YPd₅Al₂ (I4/mmm), hydrogen in an interstitial position by r2SCAN -> binding energy of a single interstitial H atom -0.24 eV, change in cell volume induced by one extra hydrogen atom 4.3 Å3, difference in total cell magnetic moment (with minus without one interstitial H atom) 0.00 μ_B
zircon-type yttrium vanadate by r2SCAN -> theoretical density 4.24 g/cm^3, ΔE vs. competing phases -200 meV atom⁻¹, cohesive energy of the solid 6.65 eV/atom; vs expt.: density 4.22 g/cm³ (298 K)